First-principles data

Q: What does rigid-ion Morse (force field) give for orthorhombic Ba3O9Ti2Zr [Pmm2, no. 25] (+2.25% shear strain between [100] and [010]) (remark: doubtful)?
A: The E_strain is 2.350 meV atom⁻¹ and the shear stress τ is 2.473 GPa.

Task: estimate the MACE-MPA-0 (machine-learned potential) result for monoclinic GeN4SiZn2 [P21, no. 4] (+3% biaxial strain in the (001) plane, other dimensions held).
Answer: E_strain 25.30 meV atom⁻¹ and average in-plane stress (σxx + σyy)/2 (tensile > 0) 11.35 GPa

Q: What does MACE-MPA-0 (machine-learned potential) give for trigonal magnesium germanium nitride [P3m1, no. 156] (-2% biaxial strain in the (0001) plane)?
A: The E_strain is 8.922 meV atom⁻¹ and the average in-plane stress (σxx + σyy)/2 (tensile > 0) is -5.877 GPa.

Q: What does GGA-PBEsol give for InGaO3 [Cm] (+3% uniaxial strain along [001])?
A: The E_strain is 4.225 meV atom⁻¹ and the tension-positive uniaxial stress is 3.901 GPa.

Task: estimate the GGA-PBE result for monoclinic AlCu2GaO4 [C2/m, no. 12] (-1.5% biaxial strain in the (001) plane, other dimensions held).
Answer: E_strain 8.682 meV atom⁻¹

Q: What does PET-OMAD-S (machine-learned potential) give for Si2GeO6 [C222] (-1.6% biaxial strain in the (001) plane)?
A: The E_strain is 2.562 meV atom⁻¹ and the average in-plane stress (σxx + σyy)/2 (tensile > 0) is -1.757 GPa.

Task: estimate the LDA result for orthorhombic Hg2Te3Zn [Imm2, no. 44] (+1.5% biaxial strain in the (010) plane, other dimensions held).
Answer: E_strain 4.713 meV atom⁻¹ and average in-plane stress (σxx + σyy)/2 (tensile > 0) 1.572 GPa

Q: What does PBE+D3(BJ) give for tetragonal CdS3Zn2 [I-4m2, no. 119] (+2% biaxial strain in the (001) plane)?
A: The E_strain is 3.595 meV atom⁻¹ and the average in-plane stress (σxx + σyy)/2 (tensile > 0) is 1.315 GPa.

Task: estimate the SevenNet-0 (machine-learned potential) result for cubic Laves phase HfV2 (-2% biaxial strain in the (001) plane).
Answer: E_strain 3.187 meV atom⁻¹ and average in-plane stress (σxx + σyy)/2 (tensile > 0) -1.599 GPa

Task: estimate the PET-OMAD-S (machine-learned potential) result for tetragonal CaO6PbTi2 [P4mm, no. 99] (+2.4% uniaxial strain along [110], other dimensions held).
Answer: E_strain 5.633 meV atom⁻¹ and tension-positive uniaxial stress 6.117 GPa

Q: What does r2SCAN+D3(BJ) give for trigonal Hf3S5Te5Zr2 [P3m1, no. 156] (+1% biaxial strain in the (0001) plane)?
A: The E_strain is 1.578 meV atom⁻¹ and the average in-plane stress (σxx + σyy)/2 (tensile > 0) is 1.039 GPa.

Q: What does r2SCAN+D3(BJ)-ATM give for hexagonal tungsten disulfide [P63/mmc, no. 194] (-1.2% biaxial strain in the (0001) plane)?
A: The E_strain is 5.187 meV atom⁻¹ and the average in-plane stress (σxx + σyy)/2 (tensile > 0) is -3.878 GPa.

Q: What does BKS (force field) give for beta-quartz silica (+3% uniaxial strain along [1-100])?
A: The E_strain is 5.274 meV atom⁻¹ and the tension-positive uniaxial stress is 4.191 GPa.

Q: What does rev-vdW-DF2 give for trigonal Bi4GeTe7 [P-3m1, no. 164] (-1.5% uniaxial strain along [0001], other dimensions held)?
A: The E_strain is 1.347 meV atom⁻¹ and the tension-positive uniaxial stress is -0.668 GPa.

Task: estimate the MACE-MPA-0 (machine-learned potential) result for MnAuNiIn [F-43m] (+3.38% shear strain between [110] and [001]).
Answer: E_strain 2.558 meV atom⁻¹ and shear stress τ 1.492 GPa

Task: estimate the MEAM (force field) result for tetragonal Co7Mn [P4/mmm, no. 123] (+2% biaxial strain in the (110) plane, other dimensions held).
Answer: E_strain 11.77 meV atom⁻¹ and average in-plane stress (σxx + σyy)/2 (tensile > 0) 8.063 GPa

Task: estimate the CHGNet 0.3.0 (machine-learned potential) result for hexagonal Ir6NbW [P-6m2, no. 187] (+2% uniaxial strain along [0001]).
Answer: E_strain 2.748 meV atom⁻¹ and tension-positive uniaxial stress 2.874 GPa

Q: What does GGA-PBEsol give for rhombohedral ordered Sc0.5In0.5N [R-3m, no. 166] (-1.6% biaxial strain in the (0001) plane)?
A: The E_strain is 8.676 meV atom⁻¹ and the average in-plane stress (σxx + σyy)/2 (tensile > 0) is -7.522 GPa.

Q: What does GGA-PBEsol give for zinc-blende CdTe [F-43m] (+3% biaxial strain in the (111) plane)?
A: The E_strain is 13.15 meV atom⁻¹ and the average in-plane stress (σxx + σyy)/2 (tensile > 0) is 2.086 GPa.

Q: What does GGA-PBEsol give for Mg2Zn2SeTe3 [Fmm2] (-1.5% uniaxial strain along [100], other dimensions held)?
A: The E_strain is 1.658 meV atom⁻¹ and the tension-positive uniaxial stress is -1.123 GPa.

Q: What does PET-OMat-S (machine-learned potential) give for monoclinic HfO9Pb3SnZr [Pm, no. 6] (+1% uniaxial strain along [100], other dimensions held)?
A: The E_strain is 0.778 meV atom⁻¹ and the tension-positive uniaxial stress is 1.675 GPa.

Task: estimate the GFN1-xTB (tight binding) result for rock-salt gallium nitride (+1.6% uniaxial strain along [111], other dimensions held).
Answer: E_strain 1.769 meV atom⁻¹ and tension-positive uniaxial stress 3.183 GPa

Task: estimate the CHGNet 0.3.0 (machine-learned potential) result for a sheet of SbVN2Cl2 (+0.8% biaxial strain in its plane).
Answer: E_strain 0.800 meV atom⁻¹ and mean in-plane 2D stress (positive = tensile) 0.908 N/m

Q: What does LDA give for trigonal CdMg2O4Zn [P3m1, no. 156] (+4.5% shear strain between [1-100] and [0001])?
A: The E_strain is 2.646 meV atom⁻¹ and the shear stress τ is 1.456 GPa.